| compound | space group | functional | cell volume per atom [Å³/atom] |
|---|---|---|---|
| Cs<sub>2</sub>WI<sub>6</sub> | Fm-3m, cubic | r2SCAN+U+rVV10 | 42 |